1. La₆In₂C (Fm3̄m), In_La⁰ center, 36-atom cell, from the pure elements: PET-OMAD-S (machine-learned potential) formation energy -0.09 eV